{"formula": "Ti2IrSi5", "sg": "C222", "xc": "HISS+SOC", "theoretical band gap [eV]": 0.0}
{"formula": "cubic Mo3WO8", "sg": "Pm-3m", "xc": "r2SCAN", "remark": "doubtful: the cells may be in different spin or electronic states, so their differences needn't come from the stated change", "theoretical band gap [eV]": 0.6}
{"formula": "tetragonal Ba2HFCl2", "sg": "P-4m2", "case": "fixed Sr2HFCl2 cell", "xc": "PBEsol", "theoretical band gap [eV]": 3.3}
{"formula": "trigonal ScInN2", "sg": "P3m1", "case": "uniaxially strained by -1.5% along [1-100]", "xc": "rSCAN", "theoretical band gap [eV]": 1.7}
{"formula": "tetragonal ZnCd3Zr4Bi4", "sg": "I4mm", "xc": "rev-vdW-DF2", "theoretical band gap [eV]": 0.0}
{"formula": "tetragonal MoWPt8", "sg": "P4/m", "xc": "LAK", "theoretical band gap [eV]": 0.0}
{"formula": "cubic MgLa2Zn", "sg": "Fm-3m", "xc": "HISS", "theoretical band gap [eV]": 0.0}
{"formula": "orthorhombic PbCdSn2Se4", "sg": "Pmmm", "case": "[100]–[010] shear strain: +2.25%", "xc": "PBEsol", "theoretical band gap [eV]": 0.0}
{"formula": "orthorhombic Ag10PtAu", "sg": "Fmmm", "case": "under biaxial strain of -1.5% in the (100) plane", "xc": "r2SCAN+SOC", "theoretical band gap [eV]": 0.0}
{"formula": "Al2PAs", "sg": "P-4m2", "case": "-3% biaxial strain in the (110) plane, other dimensions held", "xc": "r2SCAN0", "theoretical band gap [eV]": 2.8}
{"formula": "trigonal Pd3PtAg2S6", "sg": "P-3m1", "case": "pressure: 4 GPa", "xc": "HSE06", "theoretical band gap [eV]": 1.2}
{"formula": "monoclinic Ag2La2ON3", "sg": "Pm", "xc": "LDA+U", "theoretical band gap [eV]": 0.0}